Calculated properties

[GFN1-xTB (tight binding)] Mo₄SSe₇ in P3m1, trigonal, +1% biaxial strain parallel to (0001) (remark: doubtful: it relaxed to a cell whose proportions differ from the given one's by over 8%): volume per atom = 20.3 Å³/atom
[GGA-PBE] brookite TiO₂ in Pbca, orthorhombic, ε_biax = -4.5% in the (001) plane, all other strains zero: theoretical bandgap energy = 2.25 eV [measured: unstrained TiO2 (brookite, Pbca): band gap = 3.2 eV (approximate)]